Q: What does BEEF-vdW give for the (010) facet of NbW3Mo8 (Cmmm, No. 65) (4.7 Å thin film)?
A: The workfunction is 4.26 eV.

Task: estimate the PET-OMat-S (machine-learned potential) result for Pt5Ni4 (I4/mmm, No. 139).
Answer: formation energy per atom -0.07 eV/atom